First-principles data

Within PBEsol, Cu2S3 [Fdd2] is found to have a K0 of 86 GPa. PbHgZn2S4 (lead mercury zinc sulfide) [No. 160] was studied in PBEsol, where its electron band mass equals 0.70 mₑ. SrCoF6 [R-3m] was studied in PBEsol, where its total magnetic moment per atom equals 0.1 Bohr magnetons per atom. Within SCAN+rVV10, LaCoAs (lanthanum cobalt arsenide) [No. 109] is found to have a total magnetic moment per atom of 0.3 Bohr magnetons per atom. SrZn2As2 (strontium zinc arsenide) [No. 164] was studied in PBEsol, where its K0 equals 61 GPa. Within PET-OMat-S (machine-learned potential), VTi2SiC4 [No. 156] (-1% uniaxial strain parallel to [11-20]) is found to have a minimum optical phonon frequency ω_min at the Γ point (imaginary modes negative) of 93.20 1/cm. Within r²SCAN, C3Ge3Si2 [No. 25] is found to have a N(E) within ~0.2 eV of EF of 0.106 states/eV per atom. the Au-In-Zn compound Au2InZn3 [No. 115] was studied in PBEsol, where its formation energy equals -0.1 eV atom⁻¹. InHgBi2As2 (indium mercury bismuth arsenide) [No. 6] was studied in PET-OMat-S (machine-learned potential), where its average volume per atom equals 29 A^3/atom. Within r²SCAN, the Sc-Co-Pt compound Sc5Co4Pt [No. 123] is found to have a minimum optical phonon frequency ω_min at the Γ point (imaginary modes negative) of 58.61 1/cm. ZnAgGaSe2S [No. 1] was studied in r²SCAN, where its formation energy equals -0.7 eV atom⁻¹. Within WC, TaAl5 [Amm2] is found to have an average volume per atom of 16 A^3/atom. RbPbTlBr6 (rubidium lead thallium bromide) [No. 149] ((11-20) biaxial strain, ε = -0.75%) was studied in PET-OMAD-S (machine-learned potential), where its average volume per atom equals 39 A^3/atom. CsRbIn2Br6 (cesium rubidium indium bromide) [No. 8] was studied in r²SCAN, where its density ρ equals 3.563 g cm⁻³, its avg. NN distance rNN equals 2.783 angstrom, its cell length a equals 15.77 angstrom, its b equals 9.224 angstrom, its cell length c equals 6.477 angstrom and its lattice parameter β (conventional cell) equals 113.4 degrees. Within PBEsol, Na3AuO (sodium gold oxide) [No. 221] ((001) biaxial strain, ε = +1%) is found to have an average volume per atom of 19 A^3/atom. Within LDA, NaCaLaF6 (sodium calcium lanthanum fluoride) [No. 143] ((0001) biaxial strain, ε = -1%) is found to have an average volume per atom of 12 A^3/atom. InGa3AlN5 (indium gallium aluminum nitride) [No. 160] was studied in PET-OMAD-S (machine-learned potential), where its minimum optical phonon frequency ω_min at the Γ point (imaginary modes negative) equals 68.70 1/cm, its average κL at room temperature equals 61.68 W/(m K), its κph(300 K) perpendicular to the c axis equals 76.03 W/(m K) and its directionally averaged lattice thermal conductivity at room temperature without isotope scattering equals 65.93 W/(m K). yttrium monoaluminate [No. 167] ((0001) biaxial strain, ε = -1.2%) was studied in B3PW91, where its computed energy band gap equals 7.2 eV. RhZn2Al6 [P-62m] was studied in HSE06, where its average volume per atom equals 16 A^3/atom. LaCuSi2 (lanthanum copper silicide) [No. 166] was studied in PET-OMAD-S (machine-learned potential), where its C44 equals 55.89 GPa, its ν (Hill average) equals 0.367, its vL (polycrystal) equals 4.661 km s⁻¹, its speed of sound (shear waves, polycrystal) equals 2.133 km s⁻¹ and its elastic-constant Debye temperature TD equals 271.3 K. Within SevenNet-l3i5 (machine-learned potential), Cd3SeC3 [No. 187] is found to have a formation energy of 0.6 eV atom⁻¹. Hf6NbCr2In3 [Cmmm] was studied in MACE-MPA-0 (machine-learned potential), where its speed of sound (shear waves, polycrystal) equals 2.006 km s⁻¹ and its elastic-constant Debye temperature TD equals 247.3 K. CaPbTi2O6 (calcium lead titanium oxide) [No. 25] was studied in HSE06, where its computed energy band gap equals 4.0 eV. Within rev-vdW-DF2, AlPSiS [No. 156] is found to have an average volume per atom of 21 A^3/atom.